Simulation summary

| crystal | symmetry | system | functional | result |
|---|---|---|---|---|
| zinc metagermanate ilmenite | - | under biaxial strain of +3% in the (11-20) plane, other dimensions fixed | rigid-ion Morse (force field) | ΔE vs. the undeformed cell 21.08 meV/atom; average in-plane normal stress (+ tensile, − compressive) 10.39 GPa |
| triclinic Ba3SrHf2Se4S4 | P1, #1 | - | r2SCAN | mean high-frequency relative permittivity 4.615; n_avg (long-wavelength limit, mean over directions) 2.148 |